Computed values

LaNi2Ga (space group R-3m, no. 166) by SevenNet-l3i5 (machine-learned potential) -> bulk modulus 93 GPa
ScRu4Sn6 (space group I-42m, no. 121) by PET-OMAD-S (machine-learned potential) -> bulk modulus 132 GPa